At the DFT (r2SCAN) level, Na2ZnPbSn4 (P1) (temperature: 600, carriers: holes, doping: 19) shows a Fröhlich scattering rate for holes in the pristine material at 600 K of 20.6 per ps, a hole deformation potential of 2.1 eV, a high-frequency dielectric constant used as input to AMSET of 26.1, an AMSET input static dielectric constant ε0 of 31.4 and an effective phonon energy for polar optical scattering of 12 meV.